First-principles data

ordered Hf0.5Ti0.5Zn2 (Pmmm) by r²SCAN -> mean Bader basin volume (Hf) 15.3 Å³, mean Bader basin volume (Ti) 12.2 Å³, mean Bader basin volume (Zn) 16.8 Å³
Fr3La(PO4)2 (P-3m1) by r²SCAN -> electrons per atom (filled shells, O 2p) 5.0, band centre from the valence band top (filled shells, O 2p) -2.13 eV
CsU2O4F5 (Cmcm) by r2SCAN shifted to the HSE06 gap+SOC -> refractive index at long wavelengths 1.60, electronic permittivity 2.56, refractive index at 589 nm 1.62, birefringence at long wavelengths 0.177, birefringence at 589 nm 0.179, Abbe number 53
KNaIrCl6 (P-31c) by HSE -> calculated band gap 1.4 eV
PbTcO3 (Fd-3m) by r²SCAN -> electrons per atom (filled shells, Pb 6s) 1.8, band centre from the Fermi level (filled shells, Pb 6s) -7.48 eV, electrons per atom (filled shells, Pb 6p) 1.2, band centre from the Fermi level (filled shells, Pb 6p) -3.60 eV, electrons per atom (filled shells, Tc 4d) 4.6, band centre from the Fermi level (filled shells, Tc 4d) -4.32 eV
half-Heusler ScPdSb (F-43m), 121Sb Mössbauer spectrum by r²SCAN -> isomer shift against InSb (Sb) 2.05 mm/s, quadrupole coupling (Sb) 0.00 mm/s
LaMg2Ni (Cmcm) by r²SCAN -> elastic constant (C44) 34.8 GPa, elastic constant (C55) 48.9 GPa, elastic constant (C66) 6.1 GPa
KCdAu3(CN)6 (P312) by r²SCAN -> electron effective mass 0.40 electron masses